{"formula": "Ge2Ni3PtSi2", "sg": "P4mm, tetragonal", "case": "-3% biaxial strain in the (001) plane", "xc": "DFT-PBE", "density of states within about 0.2 eV of the Fermi level [states/eV per atom]": 0.320, "energy relative to the unstrained cell [meV/atom]": 19.35, "mean in-plane stress, positive in tension [GPa]": -7.989}
{"formula": "potassium iron bismuth arsenide (KFe2BiAs)", "sg": "I4mm, tetragonal", "case": "+1.5% biaxial strain in the (100) plane", "xc": "DFT-PBEsol", "density of states within about 0.2 eV of the Fermi level [states/eV per atom]": 0.493, "spin polarisation near the Fermi level [%]": 16.38, "largest spin moment on one atom [μB]": 1.937, "mean in-plane stress, positive in tension [GPa]": -0.406}
{"formula": "tantalum niobium carbide (TaNb3C4)", "sg": "P-6m2, hexagonal", "xc": "DFT (r2SCAN)", "remark": "doubtful", "density of states within about 0.2 eV of the Fermi level [states/eV per atom]": 0.403}
{"formula": "intermetallic Mn2FeNi", "sg": "P4/mmm, tetragonal", "xc": "DFT-PBE", "remark": "doubtful", "density of states within about 0.2 eV of the Fermi level [states/eV per atom]": 1.473, "mean Fermi velocity [10⁵ m/s]": 2.531}